First-principles data

## Si dangling bond (Si₂Ge back-bonds) near the interface of SiO2 with Si0.5Ge0.5(001) strained to the Si lattice, 0.8 Å into the Si0.5Ge0.5 from interface 2, total charge 0, reaction: Si• + NH3 → Si-NH2 + H
HISS results
remark: one path at one site in one model; the bonds that change differ from those named; the released atom ends up bonded, not free; not checked against measurements
forward barrier: 1.84 eV
reverse barrier: 1.09 eV
reaction energy (final less initial state): 0.75 eV

## amorphous mixed oxide of indium, gallium and zinc in the atomic proportions 10:1:1, O atom (bonded to 2 In and 1 Ga; 3.29 Å from the defect) at an O vacancy holding one H (charge +1; as H on metal; the missing O was bonded to 3 In and 1 Zn; nearest metals In at 2.2 Å, In at 2.3 Å, Zn at 2.7 Å, In at 2.7 Å and Zn at 3.6 Å)
LAK on r2SCAN geometries results
remark: such values missed their lab check; a learned potential made the glass
quadrupole coupling C_Q of ¹⁷O: 4.27 MHz

## the aqueous cleavage of the Si-C bond of Si(OH)3-CH3 (a cluster model of a low-k organosilicate) by OH⁻, no further explicit waters, etchant at 1 mol/L, associative path
ωB97M-V/C-PCM//B3LYP-D4 results
remark: this method missed its lab check; with so few waters the separated reactants lie too high, so the etchant seems too reactive
Gibbs energy of the reactant complex relative to the separated reactants (25 °C): -60.9 kJ/mol
Gibbs energy of the first transition state relative to the separated reactants (Si-O forms, 25 °C): -7.3 kJ/mol
Gibbs energy of the intermediate relative to the separated reactants (adduct, 25 °C): -31.0 kJ/mol
Gibbs energy of the second transition state relative to the separated reactants (Si-C breaks and H transfer, 25 °C): 38.8 kJ/mol
Gibbs energy of the product complex relative to the separated reactants (25 °C): -139.8 kJ/mol

## amorphous Ga-Zn oxide (Ga:Zn = 1:5), Zn atom (bonded to 4 O at 1.94 to 2.07 Å), defect-free, quenched sample 3
HSE06 on r2SCAN geometries results
remark: such values missed their lab check; a learned potential made the glass
quadrupole coupling C_Q of ⁶⁷Zn: 33.5 MHz

## a shorted capacitor of wurtzite Al0.67Sc0.33N (0001) between Mo(110) electrodes, 8 cation planes thick, ordered alloy with zigzag chains of the rarer cation, bcc Mo strained to fit the film, single domain, with Ga in place of all the outermost cations at its top interface
PBEsol on r2SCAN+rVV10 geometries results
remark: not checked against measurements; an interface reacted; such voltages were far off in lab checks, mostly with the wrong sign
built-in voltage (top electron barrier minus bottom, at zero displacement field): 0.10 V

## Si3Ge (P-4m2) with Mn on 6.25% of the Ge sites (7.5×10²⁰ cm⁻³), ordered alloy, periodic array of neutral dopants, at the undoped r2SCAN lattice, no spin-orbit coupling
LAK on r2SCAN geometries results
remark: not checked against measurements; the valence band edge is ill-defined
shift on doping of the lowest level into which the valence band edge splits (majority spin): -0.379 eV
spectral weight of the lowest level into which the valence band edge splits (majority spin): 54 %
shift on doping of the second-lowest level into which the valence band edge splits (majority spin): 0.733 eV
spectral weight of the second-lowest level into which the valence band edge splits (majority spin): 43 %

## aqueous conversion of [Fe(C2H7O7P2)(H2O)5]⁺ (octahedral, quintet, ligand bound by 1 phosphoryl O, protonated at alcohol O and phosphoryl O ×3) to [Fe(C2H7O7P2)(H2O)4]⁺ (octahedral, quintet, ligand bound by 2 phosphoryl O, protonated at alcohol O and phosphoryl O ×3), balanced by liquid water; ligand, in any protonation state: 1-hydroxyethane-1,1-diphosphonate
r2SCAN-D4/SMD//B3LYP-D4 with no outer waters results
remark: not checked against measurements
standard Gibbs energy change at 25 °C: -5.1 kJ/mol

## Si(100)-(2×1), with one Cl on each dimer atom, one impact of a neutral 25 eV He atom, incident along the normal, aimed at a point 0.1 Å from the highest Si atom, on a line that passes 0.75 Å from Cl 1.9 Å above the top and 0.10 Å from Si at the top, slab at 0 K
r2SCAN molecular dynamics results
remark: not checked against measurements; one trajectory, not a mean
number of the slab's bonds left broken (between the atoms that remain, after relaxing): 2
number of new bonds in the slab (between the atoms that remain, after relaxing): 0.00